Calculated properties

Q: What does r²SCAN give for delafossite YCuO2 (R-3m, No. 166)?
A: The rms displacement along one axis at 298 K (Y) is 0.083 Å, the rms displacement along one axis at 298 K (Cu) is 0.115 Å and the rms displacement along one axis at 298 K (O) is 0.086 Å.